Simulation summary

When RuInGa2 (space group Pmn21) is calculated with r2SCAN meta-GGA, the cell volume per atom is 19 A^3/atom.